Computed values

DFT-PBEsol run on Pt2SSe3, sheet, +2% biaxial strain in its plane (remark: doubtful) finished: ionisation energy = 5.62 eV
DFT-PBEsol run on KBiZr2O6 (space group P4/mmm, no. 123) finished: V/N = 13.9 Å³ per atom